Calculated properties

compound & symmetry & system & theory & result \\
\hline
monoclinic HfPtSe6Zr & Cm & 2D form, 1L & mBEEF & IP 5.83 eV \\
tetragonal AlAu3Ba2Zn4 & P-4m2 & neutral vacant Zn site (site 2 of 3), simulation box of 40 atoms & DFT (PBEsol) & DOS near EF (about ±0.4 eV) 0.503 states/eV per atom \\